Computed values

1. MgSn4Te5 (R-3m, #166): PET-MAD-S 1.6 (machine-learned potential) Hill shear modulus 21.55 GPa, isotropic Young's modulus in the Voigt–Reuss–Hill (VRH) scheme 54.62 GPa, elastic stiffness c11 64.12 GPa, elastic stiffness c12 23.25 GPa, elastic stiffness c13 29.32 GPa, elastic stiffness c33 60.43 GPa
2. Ti6AuGa5 (Immm): PET-MAD-S 1.6 (machine-learned potential) Hill shear modulus 61.59 GPa, isotropic Young's modulus in the Voigt–Reuss–Hill (VRH) scheme 157.5 GPa, Poisson's ratio (Voigt–Reuss–Hill average) 0.278, polycrystalline longitudinal elastic wave velocity vl 5.215 km/s, transverse wave speed cT in a polycrystalline solid 2.890 km/s, elastic Debye temperature θD 383.4 K